Computed values

| formula | space group | method | (ρλ)_max (worst transport axis) [×10⁻¹⁶ Ω m²] |
|---|---|---|---|
| Sr-Ag compound Sr₃Ag₂ | R-3 | r²SCAN | 35.1 |